Calculated properties

When the reaction Rh(EtCp)(cod)* + O* → Rh(cyclo[C(CHCH3)CHCHCHCH])(cod)* + OH* on Rh(100) (cod: 1,5-cyclooctadiene) is calculated with rev-vdW-DF2 (remark: this method missed its lab check; an adsorbed state has a lower form, perhaps behind a barrier), the activation barrier from the separately adsorbed reactants is 0.75 eV.